Computed values

[PBE0-D3(BJ) on r²SCAN+rVV10 geometries] MgSiO3 glass, one Ne atom, energetically preferred site in one glass model, centered 2.7 Å from the nearest atom of the unperturbed network, closest approach Ne–O at 2.83 Å (remark: not checked against measurements; a learned potential made the glass; bonds of the glass change; counted from a lower form of the glass): insertion energy (from the gas phase, negative when bound) = -0.05 eV
[rev-vdW-DF2 on r²SCAN+rVV10 geometries] amorphous SiO2 of ordinary density, built by bond switching, one Cl2 molecule, at one cell's lowest site, centred 3.1 Å from the nearest atom of the undisturbed glass, closest contact Cl to O 3.15 Å (remark: not checked against measurements; the glass is a bond-switching model): insertion energy (from the gas phase, negative when bound) = -0.43 eV